Calculated properties

HSE06 gives C12 N1 (space group R-3) a calculated VBM–CBM gap of 0.73 eV. r²SCAN+U gives Cl7 Fe2 Fr1 (space group Cm) a net magnetization of 0.00 Bohr magnetons per atom.